Computed values

MoWV4 [F-43m] by AM05 -> N(E) within ~0.2 eV of E$_F$ 0.568 states/eV per atom
PbCr2I6 [C2/m] by r2SCAN+rVV10 -> heat of formation -0.87 eV per atom
VMn$_3$Ga$_2$C$_2$ [P3m1, No. 156] by PBEsol -> elastic constant C$_{13}$ 132.1 GPa, elastic constant C$_{33}$ 329.7 GPa, elastic constant C$_{44}$ 125.5 GPa, highest spin moment of any atom 1.954 Bohr magnetons, VRH Poisson's ratio 0.258, longitudinal wave velocity of the polycrystalline aggregate 6.870 km s⁻¹
Pt2SnSiS2 [P21] by HISS+SOC -> theoretical band-gap energy 1.56 eV
VZr$_2$Se$_6$ [P$\bar{3}$1m, No. 162] by r2SCAN+D3(BJ) -> total magnetic moment per atom 0.13 μB/atom
CsBiSeTe [R3m, No. 160] by r²SCAN (remark: without LO-TO splitting) -> ω$_{max}$(Γ) 141 cm-1
GaAl2B2As5 [R3m] by PBEsol (remark: doubtful: the gap is so narrow that the bands may be inverted) -> m$_e$* 0.23 mₑ
Mg$_3$Cd$_2$ZnTe$_6$ [P$\bar{4}$m2, No. 115] by PET-OMat-S (machine-learned potential) -> bulk modulus 36 GPa
Cs$_2$LiAlCl$_6$ [Fm$\bar{3}$m, No. 225], at 1.5 GPa by HSE06 -> theoretical minimum direct band gap 5.409 eV
Cu2GeSSe2 [Imm2] by PET-MAD-S 1.6 (machine-learned potential) -> volume per atom 20.5 Å^3/atom
Al$_3$NP$_2$ [P3m1, No. 156] by PET-MAD-S 1.6+D3(BJ) (machine-learned potential) -> volume per atom 16.7 Å^3/atom
Nb$_3$Ru [Immm, No. 71] by LDA -> theoretical band-gap energy 0.00 eV
VCoGe [F-43m] by r²SCAN -> harmonic average of the effective mass of holes over crystal directions 1.372 mₑ
AuNi$_3$ [Pm$\bar{3}$m, No. 221] by r2SCAN+rVV10 -> volume per atom 12.1 Å^3/atom
Li$_3$VS$_2$Se$_2$ [Cmm2, No. 35] by r²SCAN -> lattice parameter along the a axis 8.294 angstrom, unit-cell edge length b 8.793 angstrom, lattice parameter c 6.046 angstrom, mass per unit volume 2.213 g/cc, mean nearest-neighbor separation 2.292 angstrom, mean bond length at the Li site for 4-fold coordination 2.514 angstrom
NiCuTe [F-43m], -1% biaxial strain in the (001) plane by HISS+SOC -> minimum optical phonon frequency ω$_{min}$ at the Γ point (imaginary modes negative) 117.2 cm-1
Sn$_3$Pt$_2$S$_8$Se$_2$ [P3m1, No. 156], -0.5% uniaxial strain along [11-20] by PET-OMat-S+D3(BJ) (machine-learned potential) (remark: without LO-TO splitting) -> ω$_{max}$(Γ) 348 cm-1
Sr2P [I41/amd] by PBEsol -> volume per atom 39.1 Å^3/atom
NaAu$_2$PSe$_4$ [I222, No. 23], at 1.5 GPa by HSE06 -> lattice parameter along the a axis 6.402 angstrom, unit-cell edge length b 8.946 angstrom, lattice parameter c 7.058 angstrom, mass per unit volume 6.275 g/cc, mean nearest-neighbor separation 2.365 angstrom, average distance from the Na site to its 8 nearest neighbors 3.285 angstrom
InGa$_3$P$_2$Sb$_2$ [R3m, No. 160], +3% shear strain between [11-20] and [1-100] by SOGGA (remark: without LO-TO splitting) -> ω$_{max}$(Γ) 353 cm-1
thorium nitride iodide (ThNI) [P4/nmm, No. 129] by r2SCAN+D3(BJ) -> volume per atom 26.2 Å^3/atom
K$_2$SeCl$_4$ [I4/mmm, No. 139] by PBE0 -> theoretical minimum direct band gap 4.267 eV, Voigt–Reuss–Hill shear modulus 6.16 GPa, E$_{VRH}$ 15.68 GPa, elastic constant C$_{11}$ 25.67 GPa, elastic constant C$_{12}$ 5.44 GPa, elastic constant C$_{13}$ 5.16 GPa
hafnium dioxide (HfO$_2$) [Pmn2$_1$, No. 31], +3.38% shear strain between [100] and [010] by r²SCAN -> minimum optical phonon frequency ω$_{min}$ at the Γ point (imaginary modes negative) 115.0 cm-1, mean high-frequency relative permittivity 4.689, n$_∞$ (orientational average) 2.165; vs observed: unstrained HfO2 (phase not stated): electronic permittivity 4 (refractive index squared), refractive index 1.95 (infrared)
Sn$_3$Si$_5$Ge$_8$ [R3m, No. 160] by SG4 -> N(E) within ~0.4 eV of E$_F$ 0.098 states/eV per atom
PbSb2O6-type calcium metaantimonate [P$\bar{3}$1m, No. 162], -4.5% biaxial strain in the (0001) plane by HSE06@PBE -> theoretical band-gap energy 5.39 eV; vs observed: unstrained CaSb2O6 (layered structure, P-31m): band gap 3.6 eV
Zr$_2$CuSn [P4/mmm, No. 123] by PBEsol (remark: without LO-TO splitting) -> ω$_{max}$(Γ) 244 cm-1
Mg$_2$ZrAu$_4$Ge [P4/mmm, No. 123], on the lattice of Mg2ZrRh4Ge by OFR2 -> N(E) within ~0.2 eV of E$_F$ 0.401 states/eV per atom
Cs$_3$Ag$_3$P$_2$ [R$\bar{3}$m, No. 166] by r²SCAN -> volume per atom 31.9 Å^3/atom
CsRbAgSb [Ama2, No. 40], +3% biaxial strain in the (001) plane, other dimensions held by PET-OMAD-S (machine-learned potential) -> energy relative to the unstrained structure 8.128 meV per atom, average in-plane stress (tensile positive) 1.025 GPa
Ca2HgF6 [Immm] by LDA -> m$_e$* 0.65 mₑ
Al2NP [R3m] by PET-OMat-S (machine-learned potential) (remark: doubtful: it includes the strain energy of another functional's geometry) -> heat of formation -0.69 eV per atom
GeSiC$_2$ [P$\bar{4}$m2, No. 115] by RS-DDH -> theoretical band-gap energy 2.32 eV